Simulation summary

Within r²SCAN, PdPt12Sn3 (#123) is found to have a DOS at E_F with SOC of 0.78 per eV per atom.